DFT results

According to transition-state theory on HSE06-D3(BJ)//r2SCAN+rVV10, bis(2,4-dimethylpentadienyl)ruthenium adsorbed on a full inhibitor layer of (dimethylamino)trimethylsilane (bound by SiMe3(NMe2) + H* → SiC3H9* + C2H7N; 0.7 per nm²) on methylated a-SiO₂ (SiOCH model) with 2.8 Si-CH₃ and 1.4 OH per nm² (cell footprint 1.45 nm², gas pressure set to 10 Pa) (remark: not checked against measurements; one patch of a glass that a learned potential made; the slab may have a lower form; with estimated vibrations) has a log10 θ_eq of the intact molecule at 250 °C, neglecting reactions of -8.7.
According to PBE0-D3(BJ)/SMD//B3LYP-D4, the reaction Br₂ + In(OH)₂(AsH₂)(H₂O) → AsH₂Br + InBr(OH)₂(H₂O) in aqueous solution (purely implicit solvation in pure water, undissociated molecules at 1 M) (remark: checked against only a few measurements) has a Gibbs free energy change for the reaction at 25 °C of -201.5 kJ mol⁻¹.
According to r2SCAN, an ordered substitutional alloy with Be occupying 1/8 of the Ga sites in GaAs (F4̄3m) (F4̄3m Ga₇BeAs₈ cell, zero net charge, [111] tensile loading, transverse and shear stresses relaxed) has a volumetric strain at a tensile strain of 13.1% of 8.9 %, a volumetric strain at a tensile strain of 13.7% of 9.4 %, a volumetric strain at a tensile strain of 15% of 10.7 % and a volumetric strain at a tensile strain of 17.5% of 13.0 %.
At the rev-vdW-DF2 level, CH₂CH(ads) → CH₂C(ads) + H(ads) on the Ir(111) surface (remark: not checked against measurements) shows a reaction energy relative to isolated adsorbed species, without coadsorbate interactions of -0.45 eV.